Calculated properties

Mg10RhNi3 (P6_3/mmc)
functional: DFT-PBE
lattice parameter a: 8.418 Å
lattice parameter c: 8.205 Å

germanium monoselenide (GeSe), freestanding sheet, biaxial strain ε_∥ = +3%
functional: DFT-PBE
CBM depth below vacuum: 3.85 eV

GaAl3O6 (R-3), R-3 order with 50% unlike pairs
functional: SevenNet-0+D3(BJ) (machine-learned potential)
E_form: -2.83 eV atom⁻¹

YAl2N3 (P2_1/m)
functional: DFT-PBEsol
B_0: 150 GPa